Simulation summary

With hybrid DFT (HSE06), we obtain for MnFe₈Pt₃ (space group Pmmm) (remark: not the ground state; doubtful: it relaxed to a cell whose proportions differ from the given one's by over 8%) a magnetization M of 2.54 Bohr magnetons per atom.
With BEEF-vdW, we obtain for Fe₃Pd₃Pt₂ (space group Pmmm) a magnetization M of 1.35 Bohr magnetons per atom.
Measurements on unstrained Ni (Fm-3m) find a saturation moment per atom of 0.6 μB (bulk). With DFT (r2SCAN), we obtain for Ni (nickel) (space group Fm3̄m) (+0.75% uniaxial strain along [111]) a magnetization M of 0.72 Bohr magnetons per atom.
Calculations on Ru₂CoPt₄Cu (space group P4/mmm) (-0.5% biaxial strain in the (001) plane) with DFT (r2SCAN) yield a magnetization M of 0.77 Bohr magnetons per atom.
Calculations on Co₃Ni₄ (space group R3) (+1.5% shear strain between [1-100] and [0001]) with OFR2 yield a magnetization M of 1.08 Bohr magnetons per atom.
Calculations on Fe7Co2 (space group P-3m1) (+1% biaxial strain in the (0001) plane) with DFT-PBEsol yield a magnetization M of 2.30 Bohr magnetons per atom.
With DFT (r2SCAN), we obtain for Fe₄Pt₃Ni₂ (space group C2/m) a magnetization M of 1.61 Bohr magnetons per atom.
Calculations on CrTe₅ (space group Cmcm) with r2SCAN+rVV10 yield a magnetization M of 0.35 Bohr magnetons per atom.
With DFT (r2SCAN), we obtain for CuMoO4-III (space group P-1) (+2% biaxial strain in the (001) plane, other dimensions held) a magnetization M of 0.17 Bohr magnetons per atom.
Calculations on PuPt2Si2 (space group P4/nmm) (+1% biaxial strain in the (001) plane) with DFT (r2SCAN) (remark: not the ground state) yield a magnetization M of 1.07 Bohr magnetons per atom.
Calculations on K₄NiP₂ (space group R3̄m) with hybrid DFT (HSE06) (remark: not the ground state) yield a magnetization M of 0.29 Bohr magnetons per atom.
Calculations on Ba6Ni5O15 (space group R32) (at 3 GPa) with hybrid DFT (HSE06) yield a magnetization M of 0.08 Bohr magnetons per atom.
Calculations on MgTaCo₄Ga₂ (space group P4/mmm) with PBEsol+SOC yield a magnetization M of 0.14 Bohr magnetons per atom.
Calculations on SrCrF₆ (space group R3̄m) with PBEsol+SOC yield a magnetization M of 0.25 Bohr magnetons per atom.
With DFT (r2SCAN), we obtain for EuIn₂ (space group Imma) a magnetization M of 2.40 Bohr magnetons per atom.
Calculations on RbMnP (space group P4/nmm) with DFT (LDA) yield a magnetization M of 0.57 Bohr magnetons per atom.
With optB86b-vdW, we obtain for rhombohedral chromium(III) selenide (-3% biaxial strain in the (0001) plane, other dimensions held) a magnetization M of 1.17 Bohr magnetons per atom.
Calculations on C₁₄H₂₀CuF₁₂N₂O₂ (space group P2/c) (at 1.5 GPa) with HSE06+D3(BJ) yield a magnetization M of 0.02 Bohr magnetons per atom.
Calculations on BeMn3Te4 (space group P-4m2) (+1.5% uniaxial strain along [110]) with DFT-PBEsol yield a magnetization M of 0.00 Bohr magnetons per atom.
Calculations on NaLi₂CrO₄ (space group I4̄2m) (at 2.5 GPa) with TASK yield a magnetization M of 0.12 Bohr magnetons per atom.
Calculations on CoAgAu₅ (space group R3m) with DFT (r2SCAN) yield a magnetization M of 0.28 Bohr magnetons per atom.
With optPBE-vdW, we obtain for MnNi₂ (space group Cm) a magnetization M of 0.00 Bohr magnetons per atom.
With DFT (r2SCAN), we obtain for V₅CuFe₄ (space group P4/mmm) (remark: doubtful: it relaxed to a cell whose proportions differ from the given one's by over 8%) a magnetization M of 0.01 Bohr magnetons per atom.
Calculations on beta-oxygen (space group R3̄m) (+2% biaxial strain in the (0001) plane) with r2SCAN+D3(BJ) yield a magnetization M of 1.00 Bohr magnetons per atom.